First-principles data

compound, symmetry, system, method, remark, result
Cd1 K2 O4 Ti1, "I-4, No. 82", -, r²SCAN+D3(BJ)-ATM, -, mean atomic volume 17.0 A^3/atom
HfZrTi2O8, Cm, -2.4% biaxial strain in the (001) plane, r²SCAN, -, calculated band gap 3.21 eV
Ge2 S1 Se5 Zr1, "Cm, No. 8", -, HSE06+D3, -, average distance from the Zr site to its 6 nearest neighbors 2.681 Å
AuPbBi, P3m1, +2% biaxial strain in the (0001) plane, r²SCAN, doubtful, energy difference ΔE with respect to the unstrained lattice 2.116 meV/atom
Be1 Mg1 Te4 Zn2, "P3m1, No. 156", -, HSE, -, mean atomic volume 28.4 A^3/atom
Ag1 Ge1 Zr1, "I4/mmm, No. 139", -, HSE, doubtful: it includes the strain energy of another functional's geometry, E_form -0.54 eV atom⁻¹
Nb1 O8 Ta1 Y2, "P2, No. 3", -, OFR2, -, calculated band gap 3.62 eV
B1 YSe, -, -, LDA, -, DOS within ~0.2 eV of EF 0.519 states/eV per atom; mean Fermi velocity ⟨vF⟩ 8.129 10⁵ m/s
C22H12N2O2S, "P-1, No. 2", at 2 GPa, HSE06+D3(BJ), doubtful, hole conductivity effective mass (directional harmonic mean) 4.789 mₑ
Ta7 Zn6, "R-3m, No. 166", -, PET-OMAD-S (machine-learned potential), -, Hill-averaged shear modulus GH 80.08 GPa; Hill-averaged Young's modulus 208.5 GPa; c11 290.1 GPa; c12 130.9 GPa; c13 114.1 GPa; c33 278.7 GPa
Ni6 Zn1 Zr1, "P-6m2, No. 187", -, HSE, doubtful: it includes the strain energy of another functional's geometry, E_form -0.20 eV atom⁻¹
Ca2Ni6SnC, R-3m, -1.2% biaxial strain in the (0001) plane, GGA-PBEsol, -, mean atomic volume 14.5 A^3/atom
Co1 Pd2 Pt1 Si5, "P3m1, No. 156", -, rev-vdW-DF2, -, DOS within ~0.2 eV of EF 0.379 states/eV per atom
C1 Si1 Ti1 V1, "P-3m1, No. 164", -, HSE, -, DOS within ~0.2 eV of EF 0.294 states/eV per atom; Hill-averaged shear modulus GH 140.5 GPa; Hill-averaged Young's modulus 343.8 GPa; c11 346.0 GPa; c12 118.2 GPa; c13 138.0 GPa
La1 Ni4 Si1, "Cmmm, No. 65", on the lattice of LaNi4Co, r²SCAN, -, DOS within ~0.2 eV of EF 0.601 states/eV per atom
TaW3Se8, Imm2, +1.5% uniaxial strain along [100], r²SCAN+D3(BJ), -, a-axis lattice constant 3.391 Å; unit cell dimension b 25.86 Å; cell parameter along the c axis 5.764 Å; density ρ 8.965 g cm⁻³; mean nearest-neighbour (NN) spacing 2.537 Å; shortest center-to-vertex distance in the W coordination polyhedron 2.524 Å
MnCo2Ni9, I4/mmm, I4/mmm order with 67% unlike pairs, r²SCAN, -, mean atomic volume 10.8 A^3/atom
Ag1 Mg4 Pd1 Pt2, "R-3m, No. 166", -, rev-vdW-DF2, -, E_form -0.63 eV atom⁻¹
C14H14PtO16, "P-1, No. 2", -, LDA, doubtful: it includes the strain energy of another functional's geometry, E_form -0.87 eV atom⁻¹
Ge1 Rh4 Ti1 Zn2, "I4mm, No. 107", -, r²SCAN, -, density ρ 10.10 g cm⁻³; mean nearest-neighbour (NN) spacing 2.581 Å; a-axis lattice constant 5.987 Å; cell parameter along the c axis 12.16 Å
Ti5Mo3C2N2, C2, -, r²SCAN, -, a-axis lattice constant 5.889 Å; unit cell dimension b 8.690 Å; cell parameter along the c axis 5.954 Å; density ρ 6.313 g cm⁻³; mean nearest-neighbour (NN) spacing 2.060 Å; angle between the a and c axes of the conventional cell 90.83 deg
Hg2 Se4 Si1, "I-42m, No. 121", -, r²SCAN+D4, -, E_form -0.36 eV atom⁻¹
CsNaPdSi2, P-6m2, -, LDA, -, incompressibility 26 GPa
Cd1 Mg1 Se4 Zn2, "I-42m, No. 121", -, GGA-PBEsol, -, a-axis lattice constant 5.791 Å; cell parameter along the c axis 11.78 Å; density ρ 4.904 g cm⁻³; mean nearest-neighbour (NN) spacing 2.491 Å